Simulation summary

trigonal InGeS3 (P-31m), electron self-trapping
functional: r2SCAN+rVV10
remark: no self-trapped carrier was found
stabilisation energy of the self-trapped state: 0.00 eV

monoclinic CdZnTe2 (Cm), dysprosium on the cadmium site, site 2a: 0 0 0
functional: HSE06
remark: 4f levels left out
ε(+1/0) − E_v: 1.82 eV
E_c − ε(+1/0): 0.01 eV

hexagonal WMoSe4 (P-6m2), rhenium on the tungsten site
functional: r2SCAN+rVV10 with HSE06 band edges
unpaired electron count at charge +1: 0.00
unpaired electron count at charge 0: 1

tetragonal Cu2AlBSe4 (101) surface (I-4), Cu termination above Se and, on the other side, Se termination above B, Se and Al
functional: r2SCAN
mean surface energy γ: 0.37 J m⁻²
depth of empty surface states below the conduction band minimum: 0.26 eV
mean direction-averaged surface stress (tensile positive): 0.2 N/m

monoclinic ZrVTe4 (P2/m)
functional: r2SCAN+rVV10
theoretical E_g (1L): 0.00 eV

Ba3Al3As5 (R-3c), Co on Al's site, site 18e at 0.27 0 0.25, in the growth that favours it most
functional: r2SCAN+rVV10 with HSE06 band edges
formation energy at the VBM for charge state +2: 1.30 eV
formation energy at the VBM for charge state 0: 0.97 eV
formation energy at the VBM for charge state -1: 1.47 eV
formation energy at the VBM for charge state -2: 2.79 eV
formation energy at the VBM for charge state -3: 5.00 eV
formation energy at the VBM for charge state -4: 7.62 eV

B1 MgO, defect pair of lithium on the magnesium site and scandium on the magnesium site
functional: r2SCAN
remark: at or just beyond a band edge in HSE06
ε(0/−1) − E_v: 6.02 eV

orthorhombic Pb6LaO7Br (Cmcm)
functional: HSE06
theoretical E_g (1L): 3.15 eV

hexagonal SiO2 (21-30) surface (P6322), O termination above Si2O, O and O, from the bulk band edges
functional: r2SCAN
conduction band minimum below the vacuum level: 3.62 eV
observed: SiO2 (amorphous): electron affinity = 0.9 eV (300 K, approximate)

Li2Pt(OH)6 (P-3)
functional: r2SCAN+rVV10
single-layer thickness (outermost atoms, center to center): 3.61 Å
strain ε of the layer when freed from the bulk: -0.7 %
bulk interlayer spacing: 4.45 Å
distance of closest approach between atoms of different layers: 1.86 Å

triclinic Na2HfSi2O7 (P-1), magnesium on the sodium site, 2i site, fractional coordinates 0.26, 0.15, 0.51, growth regime where this defect forms most readily
functional: r2SCAN with HSE06 band edges
remark: further charges may be stable
formation energy at the VBM for charge state +1: -3.00 eV
formation energy at the VBM for charge state -1: 9.73 eV

tetragonal BaLa5Te8 (100) surface (I-4), a half layer of Te termination above La
functional: r2SCAN+rVV10
vacuum work function: 3.31 eV